First-principles data

La$_{4}$Mn$_{2}$As$_{5}$ [P-3m1]
functional: r2SCAN+rVV10
La 5d projected DOS at the Fermi level (states/eV per La atom): 0.40
La 4f projected DOS at the Fermi level (states/eV per La atom): 0.050
Mn 3d projected DOS at the Fermi level (states/eV per Mn atom): 0.48
As 4s projected DOS at the Fermi level (states/eV per As atom): 0.001
As 4p projected DOS at the Fermi level (states/eV per As atom): 0.054

LaPdAlGe$_{2}$ [I-4m2]
functional: DFT-r2SCAN
La 5d projected DOS at the Fermi level (states/eV per La atom): 0.91
La 4f projected DOS at the Fermi level (states/eV per La atom): 0.20
Pd 4d projected DOS at the Fermi level (states/eV per Pd atom): 0.38
Al 3p projected DOS at the Fermi level (states/eV per Al atom): 0.28
Ge 4s projected DOS at the Fermi level (states/eV per Ge atom): 0.17
Ge 4p projected DOS at the Fermi level (states/eV per Ge atom): 0.33

SrCaF$_{5}$ [P4/mmm]
functional: DFT-r2SCAN
Sr 4d projected DOS at the Fermi level (states/eV per Sr atom): 0.003
Ca 3d projected DOS at the Fermi level (states/eV per Ca atom): 0.003
F 2p projected DOS at the Fermi level (states/eV per F atom): 0.17

Pd$_{5}$AgP [P4/mmm]
functional: DFT-r2SCAN
Pd 4d projected DOS at the Fermi level (states/eV per Pd atom): 0.27
Ag 4d projected DOS at the Fermi level (states/eV per Ag atom): 0.15
P 3p projected DOS at the Fermi level (states/eV per P atom): 0.41

Mg$_{2}$Ni$_{3}$Sn$_{2}$ [R3m]
functional: DFT-r2SCAN
Ni 3d projected DOS at the Fermi level (states/eV per Ni atom): 0.62
Sn 5s projected DOS at the Fermi level (states/eV per Sn atom): 0.069
Sn 5p projected DOS at the Fermi level (states/eV per Sn atom): 0.50

Y$_{3}$CuZn$_{3}$ [C2/m]
functional: DFT-r2SCAN
Y 4d projected DOS at the Fermi level (states/eV per Y atom): 0.94
Cu 3d projected DOS at the Fermi level (states/eV per Cu atom): 0.084
Zn 3d projected DOS at the Fermi level (states/eV per Zn atom): 0.011

Pd$_{4}$In [C2/m]
functional: DFT-r2SCAN
Pd 4d projected DOS at the Fermi level (states/eV per Pd atom): 0.32
In 5s projected DOS at the Fermi level (states/eV per In atom): 0.061
In 5p projected DOS at the Fermi level (states/eV per In atom): 0.26

La$_{2}$Ir$_{3}$ZnAs$_{4}$ [P-4m2]
functional: DFT-r2SCAN
La 5d projected DOS at the Fermi level (states/eV per La atom): 0.39
La 4f projected DOS at the Fermi level (states/eV per La atom): 0.092
Ir 5d projected DOS at the Fermi level (states/eV per Ir atom): 0.44
Zn 3d projected DOS at the Fermi level (states/eV per Zn atom): 0.011
As 4s projected DOS at the Fermi level (states/eV per As atom): 0.046
As 4p projected DOS at the Fermi level (states/eV per As atom): 0.23

Ca$_{3}$AuZn$_{3}$ [C2/m]
functional: DFT-r2SCAN
Ca 3d projected DOS at the Fermi level (states/eV per Ca atom): 0.67
Au 5d projected DOS at the Fermi level (states/eV per Au atom): 0.049
Zn 3d projected DOS at the Fermi level (states/eV per Zn atom): 0.006

Ti$_{4}$Ga$_{5}$Sn [P4/m]
functional: DFT-r2SCAN
Ti 3d projected DOS at the Fermi level (states/eV per Ti atom): 0.71
Ga 4s projected DOS at the Fermi level (states/eV per Ga atom): 0.027
Ga 4p projected DOS at the Fermi level (states/eV per Ga atom): 0.10
Sn 5s projected DOS at the Fermi level (states/eV per Sn atom): 0.022
Sn 5p projected DOS at the Fermi level (states/eV per Sn atom): 0.10

Ag3SnI2F6 [C2/m]
functional: DFT-r2SCAN
Ag 4d projected DOS at the Fermi level (states/eV per Ag atom): 0.60
Sn 5s projected DOS at the Fermi level (states/eV per Sn atom): 0.005
Sn 5p projected DOS at the Fermi level (states/eV per Sn atom): 0.015
I 5p projected DOS at the Fermi level (states/eV per I atom): 1.34
F 2p projected DOS at the Fermi level (states/eV per F atom): 0.067

Ni5Cu7 [C2/m]
functional: DFT-r2SCAN
Ni 3d projected DOS at the Fermi level (states/eV per Ni atom): 1.21
Cu 3d projected DOS at the Fermi level (states/eV per Cu atom): 0.15

La$_{2}$Mn$_{3}$FeSi$_{4}$ [P-4m2]
functional: DFT-r2SCAN
La 5d projected DOS at the Fermi level (states/eV per La atom): 0.22
La 4f projected DOS at the Fermi level (states/eV per La atom): 0.047
Mn 3d projected DOS at the Fermi level (states/eV per Mn atom): 0.30
Fe 3d projected DOS at the Fermi level (states/eV per Fe atom): 0.64
Si 3p projected DOS at the Fermi level (states/eV per Si atom): 0.10

Sc2ZrAl [I-4m2]
functional: DFT-r2SCAN
Sc 3d projected DOS at the Fermi level (states/eV per Sc atom): 0.61
Zr 4d projected DOS at the Fermi level (states/eV per Zr atom): 0.64
Al 3p projected DOS at the Fermi level (states/eV per Al atom): 0.18

Ti$_{4}$CrAl$_{3}$ [P4/mmm]
functional: DFT-r2SCAN
Ti 3d projected DOS at the Fermi level (states/eV per Ti atom): 0.93
Cr 3d projected DOS at the Fermi level (states/eV per Cr atom): 0.43
Al 3p projected DOS at the Fermi level (states/eV per Al atom): 0.13

K$_{3}$Tl$_{2}$PaSe$_{6}$ [C2/m]
functional: r2SCAN+rVV10
Tl 6s projected DOS at the Fermi level (states/eV per Tl atom): 0.44
Tl 6p projected DOS at the Fermi level (states/eV per Tl atom): 0.015
Pa 6d projected DOS at the Fermi level (states/eV per Pa atom): 0.28
Pa 5f projected DOS at the Fermi level (states/eV per Pa atom): 0.34
Se 4p projected DOS at the Fermi level (states/eV per Se atom): 0.21

Mn$_{5}$Ru$_{3}$ [Pmmm]
functional: DFT-r2SCAN
Mn 3d projected DOS at the Fermi level (states/eV per Mn atom): 0.33
Ru 4d projected DOS at the Fermi level (states/eV per Ru atom): 0.79

Sc$_{6}$SbO$_{12}$ [R-3]
functional: DFT-r2SCAN
Sc 3d projected DOS at the Fermi level (states/eV per Sc atom): 0.043
Sb 5s projected DOS at the Fermi level (states/eV per Sb atom): 0.003
Sb 5p projected DOS at the Fermi level (states/eV per Sb atom): 0.005
O 2p projected DOS at the Fermi level (states/eV per O atom): 0.61

FeNi$_{5}$ [C2/m]
functional: DFT-r2SCAN
Fe 3d projected DOS at the Fermi level (states/eV per Fe atom): 0.39
Ni 3d projected DOS at the Fermi level (states/eV per Ni atom): 0.77

FeCo$_{6}$Pt$_{12}$ [R-3]
functional: DFT-r2SCAN
Fe 3d projected DOS at the Fermi level (states/eV per Fe atom): 0.48
Co 3d projected DOS at the Fermi level (states/eV per Co atom): 0.97
Pt 5d projected DOS at the Fermi level (states/eV per Pt atom): 0.58

Ca$_{5}$Ni$_{6}$Ge$_{6}$ [Im-3m]
functional: DFT-r2SCAN
Ca 3d projected DOS at the Fermi level (states/eV per Ca atom): 0.23
Ni 3d projected DOS at the Fermi level (states/eV per Ni atom): 0.38
Ge 4s projected DOS at the Fermi level (states/eV per Ge atom): 0.013
Ge 4p projected DOS at the Fermi level (states/eV per Ge atom): 0.30

Ru3GaGe2 [P4/mmm]
functional: DFT-r2SCAN
Ru 4d projected DOS at the Fermi level (states/eV per Ru atom): 0.34
Ga 4s projected DOS at the Fermi level (states/eV per Ga atom): 0.038
Ga 4p projected DOS at the Fermi level (states/eV per Ga atom): 0.098
Ge 4s projected DOS at the Fermi level (states/eV per Ge atom): 0.057
Ge 4p projected DOS at the Fermi level (states/eV per Ge atom): 0.091

Zr$_{5}$Zn$_{2}$Sb [I4/mcm]
functional: DFT-r2SCAN
Zr 4d projected DOS at the Fermi level (states/eV per Zr atom): 0.92
Zn 3d projected DOS at the Fermi level (states/eV per Zn atom): 0.017
Sb 5s projected DOS at the Fermi level (states/eV per Sb atom): 0.015
Sb 5p projected DOS at the Fermi level (states/eV per Sb atom): 0.079

CoSeI [Pmmn]
functional: r2SCAN+rVV10
Co 3d projected DOS at the Fermi level (states/eV per Co atom): 0.42
Se 4p projected DOS at the Fermi level (states/eV per Se atom): 0.16
I 5p projected DOS at the Fermi level (states/eV per I atom): 0.22

Y$_{3}$Rh$_{8}$Bi [R3m]
functional: DFT-r2SCAN
Y 4d projected DOS at the Fermi level (states/eV per Y atom): 0.20
Rh 4d projected DOS at the Fermi level (states/eV per Rh atom): 0.56
Bi 6s projected DOS at the Fermi level (states/eV per Bi atom): 0.032
Bi 6p projected DOS at the Fermi level (states/eV per Bi atom): 0.21

Pt$_{6}$Sn$_{2}$B [C2/m]
functional: DFT-r2SCAN
Pt 5d projected DOS at the Fermi level (states/eV per Pt atom): 0.23
Sn 5s projected DOS at the Fermi level (states/eV per Sn atom): 0.088
Sn 5p projected DOS at the Fermi level (states/eV per Sn atom): 0.21
B 2p projected DOS at the Fermi level (states/eV per B atom): 0.14

Zr$_{2}$MnIr [P4/mmm]
functional: DFT-r2SCAN
Zr 4d projected DOS at the Fermi level (states/eV per Zr atom): 0.58
Mn 3d projected DOS at the Fermi level (states/eV per Mn atom): 0.45
Ir 5d projected DOS at the Fermi level (states/eV per Ir atom): 0.43

LaFeC [Fmmm]
functional: r2SCAN+rVV10
La 5d projected DOS at the Fermi level (states/eV per La atom): 0.41
La 4f projected DOS at the Fermi level (states/eV per La atom): 0.045
Fe 3d projected DOS at the Fermi level (states/eV per Fe atom): 0.47
C 2p projected DOS at the Fermi level (states/eV per C atom): 0.057

Ni$_{2}$TiGa [P6$_{3}$/mmc]
functional: DFT-r2SCAN
Ni 3d projected DOS at the Fermi level (states/eV per Ni atom): 0.26
Ti 3d projected DOS at the Fermi level (states/eV per Ti atom): 0.34
Ga 4s projected DOS at the Fermi level (states/eV per Ga atom): 0.008
Ga 4p projected DOS at the Fermi level (states/eV per Ga atom): 0.17

Ta6Ru5Pd [Immm]
functional: DFT-r2SCAN
Ta 5d projected DOS at the Fermi level (states/eV per Ta atom): 0.90
Ru 4d projected DOS at the Fermi level (states/eV per Ru atom): 0.60
Pd 4d projected DOS at the Fermi level (states/eV per Pd atom): 0.26

Hf$_{4}$AgIn [Cmmm]
functional: DFT-r2SCAN
Hf 5d projected DOS at the Fermi level (states/eV per Hf atom): 0.77
Ag 4d projected DOS at the Fermi level (states/eV per Ag atom): 0.057
In 5s projected DOS at the Fermi level (states/eV per In atom): 0.021
In 5p projected DOS at the Fermi level (states/eV per In atom): 0.54

MgZrRh [Pnma]
functional: DFT-r2SCAN
Zr 4d projected DOS at the Fermi level (states/eV per Zr atom): 0.86
Rh 4d projected DOS at the Fermi level (states/eV per Rh atom): 0.35